First-principles data

We ran r²SCAN on Ga5 Ru6 Sb1 [Immm] and found that its formation enthalpy is -0.3 eV/atom.